Ba3Al12S20 in P21, (30-1) surface
functional: r2SCAN
surface energy σ: 0.64 J m⁻²

KNa10Al11O22 in Cm, (1 3 0)-oriented surface
functional: r2SCAN
remark: may be polar
surface energy σ: 1.40 J m⁻²

BaReO3 in Pm-3m, (1 1 0)-oriented surface
functional: r2SCAN
surface energy σ: 1.41 J m⁻²

Y8MgCd3Se16 in P-4m2, (1 1 0)-oriented surface
functional: r2SCAN+rVV10
remark: may be polar
surface energy σ: 0.77 J m⁻²

Y4C4Te in P-1, (0 0 1)-oriented surface
functional: r2SCAN+rVV10
surface energy σ: 0.81 J m⁻²

Na2BeSiSe4 in Pc, (0 1 0)-oriented surface
functional: r2SCAN
surface energy σ: 0.21 J m⁻²

Mg2CdTe3 in P4_2/mmc, (2 1 2)-oriented surface
functional: r2SCAN+rVV10
surface energy σ: 0.27 J m⁻²

Ti6O7N3 in Cm, (0 1 0)-oriented surface
functional: r2SCAN
surface energy σ: 1.08 J m⁻²

LiPtSb2 in P-3m1, (10-12)-oriented surface
functional: r2SCAN
surface energy σ: 0.64 J m⁻²

Cs4KSnWO3F9 in Pm, (1 1 -2)-oriented surface
functional: r2SCAN
surface energy σ: 0.25 J m⁻²

MgZr2TiN4 in R-3m, (01-18)-oriented surface
functional: r2SCAN
surface energy σ: 1.38 J m⁻²

GeSi3 in P-4m2, (211) surface
functional: r2SCAN
surface energy σ: 1.40 J m⁻²

FeNi6Si in P4/mmm, (111) surface
functional: r2SCAN
surface energy σ: 2.41 J m⁻²

BaTa2O6 in Fm-3m, (311) surface
functional: r2SCAN
remark: perhaps lowered by a distortion
surface energy σ: 1.75 J m⁻²

SmPt3Ge in P4mm, (1 1 1)-oriented surface
functional: r2SCAN
surface energy σ: 1.18 J m⁻²

Sc15VFeRu8Pt7 in R3m, (11-20)-oriented surface
functional: r2SCAN
surface energy σ: 1.85 J m⁻²